Computed values

evGW0 from r2SCAN run on tetragonal ordered Mg₀.₇₅Zn₀.₂₅Te (No. 121) finished: evGW0 direct band gap = 3.77 eV
r2SCAN run on orthorhombic Y₃SiSe₂ (No. 71) finished: volume = 24 Å3/atom
HSE06 run on triclinic BaSbSe₂F (No. 2) finished: calculated energy gap = 1.9 eV
Eliashberg theory (on r2SCAN's linear response, with PBEsol's spin-orbit correction) run on orthorhombic Hf₂BN (No. 63) finished: γ (r2SCAN, with SOC correction if any) = 3.22 mJ/(mol K²), anisotropic Eliashberg Tc with the r2SCAN functional (incl. SOC correction, if any) = 1.4 K, electron-phonon coupling strength = 0.43, superconducting transition temperature from isotropic Eliashberg theory = 0.7 K, intrinsic London penetration depth from r²SCAN, with any correction for spin-orbit coupling = 57 nm, superconducting coherence length in the clean limit = 846 nm
r2SCAN run on CaBi3O6 (R-3) finished: ΔEf = -1.6 eV per atom
GW (G0W0 from HSE06) run on chalcopyrite CdSiAs2 (I-42d), start: HSE06 finished: calculated energy gap = 1.7 eV [experimental value: band gap 1.55 eV (chalcopyrite, at Γ)]
strained cells' levels (r2SCAN, without spin-orbit coupling) run on aragonite calcium carbonate (No. 62) finished: conduction-band deformation potential = 2.0 eV
r2SCAN+rVV10 run on orthorhombic Y₂CaSe₂S₂ (No. 62), temperature: 300 finished: lattice thermal conductivity along the most conductive direction at 300 K (BTE, r2SCAN) = 4.25 W/mK, average LTC at 300 K excluding isotope scattering, from r2SCAN Boltzmann transport calculations = 2.74 W/mK, four-phonon (4ph) share of scattering among the phonons responsible for heat transport at 300 K from the Peierls–Boltzmann equation in r2SCAN = 5.9 %, phonon mean free path at 50% cumulative lattice thermal conductivity at 300 K (BTE, r2SCAN) = 21.8 nm, r2SCAN phonon thermal conductivity in the a direction at 300 K from Boltzmann transport theory = 2.31 W/mK, lattice thermal conductivity along the b axis at 300 K (BTE, r2SCAN) = 4.25 W/mK
r2SCAN+U run on triclinic AuNi₂TeO₆ (No. 1) finished: calculated energy gap = 0.9 eV
r2SCAN run on cubic MnTa (No. 221), (2 1 0) slab, spin-paired calculation finished: surface energy per unit area = 3.7 J/m^2
r2SCAN+rVV10 run on orthorhombic MoHfGe (No. 62), (1 0 1) slab finished: surface energy per unit area = 2.5 J/m^2
r2SCAN run on orthorhombic CoSc₃Si₂ (No. 62) finished: Ep,mid/Ep,max of the three principal plasma energies = 0.76, solar absorptance of a flat surface = 47 %, luminous transmittance in daylight (200 nm film) = 0.00 %, plasmonic FOM (−Re ε/Im ε) at 555 nm = 0.00, reflectivity R(λ = 555 nm) = 50 %, absolute reflectance anisotropy between polarizations at 555 nm = 2 points